Calculated properties

crystal & symmetry & case & method & result \\
\hline
SnGeTe$_2$ & Cm & biaxially strained by -1% in the (100) plane & PBEsol & energy relative to the unstrained cell 1.814 meV/atom; mean in-plane stress, positive in tension -0.809 GPa \\
MoTiC & P3m1 & - & SevenNet-l3i5 (machine-learned potential) & volume 12.7 Å³ per atom \\
VRuO$_4$ & P2$_1$/c & biaxially strained by +2% in the (001) plane & PET-OMAD-S (machine-learned potential) & energy relative to the unstrained cell 10.44 meV/atom; mean in-plane stress, positive in tension 9.192 GPa \\
Sn$_3$ZrS$_8$ & R$\bar{3}$m & under biaxial strain of +1.5% in the (0001) plane, other dimensions fixed & PBEsol & electron effective mass 0.16 electron masses \\